transition-state theory on optB88-vdW//r2SCAN+rVV10 gives the reaction Ru(tmm)(CO)3 → Ru(tmm)(CO)2* + CO (Ru(tmm)(CO)3 = tricarbonyl(trimethylenemethane)ruthenium) at a full inhibitor layer of 2,2,6,6-tetramethyl-3,5-heptanedione (enol) (bound by Hthd + NH2* → C11H19O2* + NH3; 1.7 per nm²) on amorphous Si3N4 with 4.3 NH2 and 4.3 NH per nm² (1.16 nm² cell, gas at 10 Pa) (remark: not checked against measurements; from a constrained structure, not a true saddle; its edge-sharing tetrahedra may be unusually reactive; one patch of a glass that a learned potential made; the final products' energy is unknown; the slab has a lower form; with estimated vibrations) a log10 of net reaction events per site per second at 150 °C, disregarding competing reactions of -54.9, a log10 of net reaction events per site per second at 250 °C, disregarding competing reactions of -44.4 and a log10 of net reaction events per site per second at 350 °C, disregarding competing reactions of -37.3.
transition-state theory on rev-vdW-DF2//r2SCAN+rVV10 gives the reaction O-[C4H12NSi]* + MoOF4 → O-MoOF3* + [C4H12NSi]F at a full inhibitor layer of bis(dimethylamino)dimethylsilane (bound by SiMe2(NMe2)2 + H* → SiC4H12N* + C2H7N; 2.1 per nm²), less one molecule per cell, on amorphous SiO₂ with 4.1 OH/nm² (in-plane cell area 1.45 nm², pressure of the gas 10 Pa) (remark: not checked against measurements; an unconfirmed saddle; one patch of a glass that a learned potential made; the reference layer relaxed to a lower form; the slab has a lower form; with estimated vibrations) a log10 of net reaction events per site per second at 250 °C, disregarding competing reactions of -7.2, a log10 of net reaction events per site per second at 400 °C, disregarding competing reactions of -5.7 and a log10 of net reaction events per site per second at 550 °C, disregarding competing reactions of -4.8.
transition-state theory on r2SCAN+rVV10 predicts that the reaction WCl5 → WCl4* + Cl* at a full inhibitor layer of acetylacetone (enol) (bound by Hacac → C5H7O2* + ½ H2; 2.7 per nm²), less one molecule per cell, on pristine W(110) (in-plane cell area 1.48 nm², pressure of the gas 10 Pa) (remark: not checked against measurements; the product can fall back, so it assumes a further step that takes 1 s; with estimated vibrations) has a log10 of net reaction events per site per second at 250 °C, disregarding competing reactions of -2.6, a log10 of net reaction events per site per second at 400 °C, disregarding competing reactions of -2.0 and a log10 of net reaction events per site per second at 550 °C, disregarding competing reactions of -1.6.
transition-state theory on rev-vdW-DF2//r2SCAN+rVV10 predicts that the reaction Ru(tmm)(CO)3 → C7H5O3Ru* + H* (by C-H scission; Ru(tmm)(CO)3 = tricarbonyl(trimethylenemethane)ruthenium) at a full inhibitor layer of iodoethane (bound by EtI → C2H4* + I* + ½ H2; 2.5 per nm²) on pristine Ru(0001) (in-plane cell area 1.57 nm², pressure of the gas 10 Pa) (remark: not checked against measurements; an unconfirmed saddle; assumes that the H is carried off; with estimated vibrations) has a log10 of net reaction events per site per second at 150 °C, disregarding competing reactions of -9.9, a log10 of net reaction events per site per second at 250 °C, disregarding competing reactions of -8.3 and a log10 of net reaction events per site per second at 350 °C, disregarding competing reactions of -7.1.